Simulation summary

RuNiCu2 [R3m], (11-20) surface, 3.9 Å film by PBEsol → surface energy 2.4 J/m²
monoclinic BiP [P2/m] by rMS-RPBEl → density of states within about 0.4 eV of the Fermi level 0.165 states/eV per atom
La2InGa [P4/mmm], (110) surface, 8.0 Å film by r²SCAN → density of states within about 0.2 eV of the Fermi level 1.021 states/eV per atom
Rb2CdSn [Cmcm] by optB88-vdW → volume 40 Å³ per atom
hexagonal AuC<sub>2</sub>Hf<sub>4</sub>Zn (11-20) surface [P-6m2], 4.9 Å film by PET-OMAD-S (machine-learned potential) → surface energy 2.2 J/m²
tetragonal AlCr<sub>5</sub> (110) surface [P4/mmm], 8.1 Å film by PBEsol+DMFT → largest lasting moment of a d shell in the paramagnet 3.869 μB, largest instantaneous moment of a d shell 4.056 μB
tetragonal In<sub>3</sub>LaSc<sub>2</sub> (110) surface [P4/mmm], 10.2 Å film by r²SCAN+SOC → density of states within about 0.2 eV of the Fermi level 0.717 states/eV per atom
monoclinic Ge<sub>6</sub>Se<sub>3</sub>Sn<sub>2</sub>Te<sub>5</sub> [Pm] by r²SCAN → energy of formation -0.1 eV per atom
Ge<sub>2</sub>LaMgPd<sub>2</sub>, film with its surfaces parallel to the (10-10) planes, about 8 Å thick (on the ordered crystal's own axes), with Ag for the outermost Pd by rev-vdW-DF2 → calculated band gap 0.0 eV
tetragonal AlGa<sub>4</sub>Ni [I4/mcm] by r²SCAN+SOC (remark: doubtful) → density of states within about 0.4 eV of the Fermi level 0.191 states/eV per atom
cubic F<sub>3</sub>Lu [Pm-3m], neutral F interstitial, 32-atom cell by r²SCAN+D3(BJ) → net spin moment of the cell 1 μB, largest spin moment on one atom 0.482 μB
Y2CI2 [R-3m] by rVV10 → elastic constant C13 12.56 GPa, elastic constant C33 51.26 GPa, elastic constant C44 10.33 GPa, Poisson's ratio (Hill average) 0.266
Al2Te2ClI [Cm], Hg substituting for Al (next to 1 Cl), 1 in 12 by LDA → net spin moment of the cell 0.933 μB, largest spin moment on one atom 0.253 μB
tetragonal LaPdSi (110) surface [I4<sub>1</sub>md], 12.0 Å film by LDA → work function 3.8 eV
NaLi2Rh3S6 [R-3] by RPA@r²SCAN → energy of mixing from LiRhS2 and NaRhS2 in the P-3m1 structure 15.97 meV/atom
HfLa<sub>2</sub>MgO<sub>6</sub>, film with its surfaces parallel to the (11-20) planes, about 11 Å thick, with S for the outermost O by PBEsol → calculated band gap 3.1 eV